compound, symmetry, system, method, remark, result
β-Si3N4(0001) with 6.0 NH2 and 6.0 NH per nm², -, "band of the symmetric N-H stretch of weakly hydrogen-bonded NH2 bonded to Si (5 modes per cell) at the reacting site before the step Mo(CO)6 → Mo(CO)5* + CO, 1.5 nm² cell", PBEsol, "not checked against measurements; rough, from few k-points", "infrared intensity (per cell, summed over both in-plane directions) 1200 km/mol"
gaseous GeCl2Br⁺, -, "singlet, cation of: bromodichlorogermyl radical", ωB97X-D3(BJ), -, zero-point energy 0.113 eV
single gas-phase pair of neutral I and Bi atoms, -, "lowest electronic state found, relative to the separate atoms", scalar-relativistic CCSD(T), "not checked against measurements; lacks spin-orbit coupling, which matters here", interaction energy (1.2 Å apart) 169.6 eV; interaction energy (1.3 Å apart) 114.0 eV; interaction energy (1.4 Å apart) 77.62 eV; interaction energy (1.5 Å apart) 53.18 eV; interaction energy (1.6 Å apart) 36.36 eV; interaction energy (1.8 Å apart) 16.26 eV
"(Zn, Nb)-codoped w-GaN with Zn on 33.3% and Nb on 16.7% of cation sites", -, "stress-free, one quasi-random Ga24Zn16Nb8N48 cell", r2SCAN+rVV10, not checked against measurements, longitudinal sound speed along c at open circuit 6.69 km/s
amorphous Al3O3N, -, "one H2 molecule, at one cell's bottleneck, in a ring of 4 Al and 4 O atoms, centred 1.89 Å from the nearest atom of the undisturbed glass, closest contact H to O 1.96 Å, at the transition state", r2SCAN+rVV10, "a learned potential made the glass; bonds of the glass change; for the intact gas, which may also react with the glass", Bader charge of the molecule -0.07 e; bond length in the molecule 0.740 Å; largest displacement of an atom of the glass 0.38 Å; strain energy of the glass 0.59 eV
the transition state of the gas-phase insertion SiBr4 + SiH2 → SiH2BrSiBr3, -, singlet path, ωB97X-D3(BJ), -, magnitude of the imaginary frequency 108 cm-1; total Hirshfeld charge on the first reactant's atoms 0.12 e
a-Ga2O3, -, "O atom (of a hydroxyl; neighbours Ga at 1.89 Å (which has 4 O), Ga at 1.99 Å (5 O); H at 0.985 Å; 0.98 Å from the defect) at interstitial H (charge +1; as a hydroxyl; nearest metals Ga at 2.4 Å, Ga at 2.5 Å, Ga at 2.8 Å, Ga at 3.3 Å and Ga at 3.3 Å), 1 eV broadening, energy scale calibrated to ZnO's measured peak", r2SCAN with a full core hole, not checked against measurements; a learned potential made the glass; includes a lasting rearrangement of the glass, peak cross-section of the O K-edge absorption (1st of 3 peaks) 1.45 Mb; peak cross-section of the O K-edge absorption (2nd of 3 peaks) 1.31 Mb; peak cross-section of the O K-edge absorption (3rd of 3 peaks) 0.41 Mb
Zr4Al3, "P6/mmm, no. 191", "aluminum antisite on the zirconium site paired with zirconium interstitial, lowest such form found", PBEsol + dilute-defect thermodynamics, not checked against measurements, effective (Arrhenius) formation energy at 300 °C (stoichiometric crystal) 4.16 eV; effective (Arrhenius) formation energy at 300 °C (0.2 at.% excess Al) 3.35 eV; effective (Arrhenius) formation energy at 300 °C (0.2 at.% excess Zr) 4.97 eV
bare non-crystalline InGaZnO4, -, "N atom (bonded to 3 Si, and to Zn of the surface) of intact adsorbed trisilylamine, coverage 0.86 per nm²", HSE06 ΔSCF on r2SCAN+rVV10 geometries, "not checked against measurements; one small patch, and a learned potential made the glass; at best metastable, as a reacted form is lower", core-level N 1s binding-energy shift (relative to N bonded to 3 Si in gaseous SiH3(NSi2H6)) -0.22 eV
GeSi3, "P-4m2, no. 115", "Ti_Si, an ordered alloy, on the 2g site with 2 Si + 2 Ge neighbours at a mean 2.38 Å", DD-RSH-CAM, this method missed its lab check on levels, zero phonon line (hole capture at charge -1) 0.70 eV; relaxation energy (hole capture at charge -1) 0.05 eV; emission peak if radiative (hole capture at charge -1) 0.65 eV; emission width at 300 K (hole capture at charge -1) 0.12 eV
"hydroxylated monoclinic HfO2(001) with a bridging OH coverage of 7.6 per nm², in which 5.7 OH per nm² have been replaced by F", -, 1.05 nm² cell, HSE06//r2SCAN+rVV10, -, highest occupied level of the slab (relative to vacuum) -8.71 eV; lowest unoccupied level of the slab (relative to vacuum) -2.75 eV
ring cleavage of surface-bound cyclo[C(C)CHCHCHCH] to give the open-chain species CHCHCHCHCC* on Mo(110), -, -, RPBE//rev-vdW-DF2, -, activation barrier from the adsorbed reactant 0.42 eV
m-HfO2(001) on a-SiO2, -, Hf atom (bonded to 6 O at 1.94 to 2.58 Å; 2.3 Å from the defect's centre; 1.0 Å into the monoclinic HfO2 from the interface) at an O vacancy (charge 0; 2.6 Å into the monoclinic HfO2 from the interface) in a stack, HSE06, one small model of the interface, intrinsic-atomic-orbital (IAO) charge of Hf (ground state) 1.46 e
Mo at an Ir site in a-Ir45Ta55, -, mean over sites, r²SCAN, a learned potential made the glass, Bader charge of Mo 0.14 e; Bader volume of Mo 15.4 Å³; magnetic moment of Mo 0.0 μB; distance from Mo to its nearest atom 2.61 Å
pristine Al(111), -, -, PBEsol on r2SCAN+rVV10 geometries, -, work function 4.1 eV
amorphous Ga-Zn-O with Ga:Zn = 1:1, -, "Zn atom (bonded to 5 O at 1.99 to 2.35 Å), defect-free, quenched sample 1", r²SCAN, such values missed their lab check; a learned potential made the glass, quadrupole coupling C_Q of ⁶⁷Zn -14.8 MHz; field-gradient asymmetry η 0.73
"methylated amorphous SiO2 (a model of SiOCH), with 2.8 Si-CH3 and 1.4 OH per nm², carrying the product of Ru(chd)(CO)3 → Ru(chd)(CO)2* + CO", -, "H2 adsorbed, 1.45 nm² cell", transition-state theory on r2SCAN+rVV10, not checked against measurements; one patch of a glass that a learned potential made; the slab may have a lower form, log10 of the prefactor of molecular desorption in s⁻¹ (250 °C) 12.2; log10 of the rate constant of molecular desorption in s⁻¹ (150 °C) 12.3; log10 of the rate constant of molecular desorption in s⁻¹ (250 °C) 12.3; log10 of the rate constant of molecular desorption in s⁻¹ (350 °C) 12.3; log10 of the rate constant of molecular desorption in s⁻¹ (450 °C) 12.2
gas-phase dissociative ionization e⁻ + ScCl3(NCMe) → ScCl2(NCMe)⁺ + Cl + 2 e⁻, -, NCMe: acetonitrile, B2GP-PLYP-D3(BJ)//ωB97X-D3(BJ), not checked against measurements, thermochemical threshold energy at 0 K 11.08 eV
one Nb atom on free-standing monolayer graphene with a V2 defect singly H-terminated at all 4 rim sites, -, -, rev-vdW-DF2 on r2SCAN+rVV10 geometries, the same calculation in r2SCAN+rVV10 missed its lab check; a lower state that displaces an atom of the sheet isn't counted, "binding energy (at its deepest site, against the free atom, positive if bound) 3.44 eV; energy relative to an adatom on the pristine sheet (at its deepest site) -1.97 eV"
Pd, "Fm-3m, no. 225", "interstitial O (O_i) diffusion, under 1 bar of O2, as if the solution stayed dilute and no compound formed", PBEsol + harmonic transition-state theory on rescaled r2SCAN geometries and vibrations, "the same calculation in r2SCAN missed its lab check on diffusivities; run without spin, though r2SCAN would give the crystal moments", log10 of the permeability in atoms/(m s) (100 °C) -4.6; log10 of the permeability in atoms/(m s) (400 °C) 5.5; log10 of the permeability in atoms/(m s) (800 °C) 10.2
Si32P4O74 model of phosphosilicate glass with one phosphorus atom per eight silicon atoms, -, "reaction P-O + HCl → P-Cl + H-O of one molecule with one P-O bond, at one 1.57 Å bond picked as typical, with the attacked P bonded to 4 O, and the leaving O to 1 P and 1 Si at an angle of 122° to the bond", r2SCAN on r2SCAN+rVV10 geometries, "barely checked against measurements; the glass is a bond-switching model; probably about 0.2 eV too low, to judge by coupled cluster on molecules", transition-state energy (relative to the free gas and the empty glass) 2.44 eV; activation barrier (from the molecule's lowest state beside the bond) 2.64 eV
diamond cubic Si, -, Mo_Si, r²SCAN, "may be far off, from a poor partition", Bader charge of the Mo atom (defect charge 0) 0.27 e; Bader charge of the Mo atom (defect charge -1) 0.15 e
Ni2Al3, "P-3m1, no. 164", "O bound to the Al vacancy, the lowest of the inequivalent Al sites, O next to 3 Al, one Ni atom moved from its own site to a site of Al, including the vacancy's formation, O taken from H2O with release of H2, removed Al referred to the pure element", PBEsol on rescaled r2SCAN geometries, not checked against measurements, solution energy (without zero-point energy) 2.43 eV; solution energy (with zero-point energy from r2SCAN) 2.21 eV
Ti(CH3CH(CH3)O)3 adsorbed on Si-terminated C54-TiSi2(111), -, -, optB88-vdW//rev-vdW-DF2, the same calculation in rev-vdW-DF2 missed its lab check, "formation energy (against Ti(s), CH4(g), H2O(g) and H2(g)) 0.81 eV"